FeB-type MnB (Pnma) by r2SCAN -> Mn 3d partial density of states at the Fermi level per eV per Mn atom 0.33, B 2p partial density of states at the Fermi level per eV per B atom 0.042
Rb2TbTmTe4 (P2/m) by r²SCAN+rVV10 -> Te 5p orbital occupancy per atom 4.8, occupied Te 5p band center relative to the valence band maximum -1.74 eV
Bi2Sr4O (#107) by r²SCAN+rVV10 -> me* (∥ ab) 0.19 mₑ, electron mass parallel to the c-axis 0.91 mₑ
C16H14Cl2CuN4S2 (#14) by r²SCAN+rVV10 -> Pugh's ductility index (B/G) 3.17, compressional wave velocity 3.51 km s⁻¹, transverse acoustic velocity 1.65 km s⁻¹, average sound velocity 1.86 km s⁻¹, characteristic Debye temperature Θ 249 K, glass limit of κ_lat 0.76 W m-1 K-1
PtP4F12 (#217) by r²SCAN+rVV10 -> average volume of platinum atoms by Bader partitioning 27.7 Å^3, average volume of phosphorus atoms by Bader partitioning 8.8 Å^3, average volume of fluorine atoms by Bader partitioning 16.0 Å^3
Al5PdCo2Hf2 (#127) by r2SCAN -> Drude plasma energy ħΩ_p 3.09 eV, rms band velocity at the Fermi level 4.01 ×10⁵ m/s, ρλ 22.0 ×10⁻¹⁶ Ω m², smallest principal plasma frequency 3.03 eV, maximum plasma energy ħω_p 3.21 eV, figure of merit ρλ along the optimal transport axis 20.1 ×10⁻¹⁶ Ω m²
BiH4Cl (P21/m) by r²SCAN+rVV10 -> mean atomic volume 17 Å3/atom
FrZnF4 (I4/mcm) by r2SCAN -> average volume of francium atoms by Bader partitioning 36.4 Å^3, average volume of zinc atoms by Bader partitioning 7.5 Å^3, average volume of fluorine atoms by Bader partitioning 14.5 Å^3
Sc3CuAl3 (Imm2) by r2SCAN -> average volume of scandium atoms by Bader partitioning 12.9 Å^3, average volume of copper atoms by Bader partitioning 23.6 Å^3, average volume of aluminum atoms by Bader partitioning 23.0 Å^3
C12H14N4O4Zn (C2/c) by r²SCAN+rVV10 shifted to the HSE06 gap -> direct optical absorption onset E_onset at 1 μm⁻¹ 5.09 eV, calculated onset energy in excess of the band gap Eg 0.41 eV, direct optical absorption onset E_onset at 10 μm⁻¹ 6.04 eV, 589 nm absorption coefficient due to k-conserving transitions 0.00 per μm, limiting efficiency of a 0.5-micrometre-thick solar cell based on the direct absorption spectrum 0.0 %
C14H18N4O4S2 (#2) by r²SCAN+rVV10 -> bulk modulus B 13 GPa
Nb4TaS8 (#194) by r2SCAN -> magnetic moment per atom 0.1 μ_B/atom
VZnSi2O6 (#15) by r²SCAN+U -> O 2p orbital occupancy per atom 5.2, occupied O 2p band center relative to the valence band maximum -5.82 eV
Pd3CaS4 (#223) by r2SCAN -> formation energy from the elements -0.9 eV/atom
Fe4TaTi5 (#123) by r2SCAN -> real part ε1 of the complex permittivity for 633 nm light 13, absorptive part ε2 of the complex permittivity for 633 nm light 34
Cr2MnAl (Immm) by r2SCAN -> N(EF) 0.67 per eV per atom